Simulation summary

## prereaction complex for gas-phase formation of Sc(NH$_2$)$_3$ and HBr from Sc(NH$_2$)$_2$Br and NH$_3$ by protonolysis, singlet
ωB97M-V//ωB97X-D3(BJ) results
remark: not checked against measurements
enthalpy relative to the separated reactants at 298 K: -117.3 kJ/mol

## ZrF$_4$·CH$_3$CH(CH$_3$)OH adduct preceding gas-phase protolysis to Zr(CH$_3$CH(CH$_3$)O)F$_3$ and HF, singlet
r2SCAN-D4//ωB97X-D3(BJ) results
remark: not checked against measurements
enthalpy relative to the separated reactants at 298 K: -86.9 kJ/mol